First-principles data

Ca3HfSnO7 (I4mm) was studied in DFT-PBEsol, where its calculated lowest direct band-gap energy E$_{dir}$ equals 3.500 eV.